Calculated properties

TiSi2 (titanium silicide) (Fddd), carbon trapped by the silicon vacancy; RPBE on rescaled r²SCAN geometries (remark: not checked against measurements); log10 of the vacancy-to-host-atom ratio at which half of the carbon is trapped at 100 °C -18.9; log10 of the vacancy-to-host-atom ratio at which half of the carbon is trapped at 400 °C -10.7; log10 of the vacancy-to-host-atom ratio at which half of the carbon is trapped at 800 °C -6.9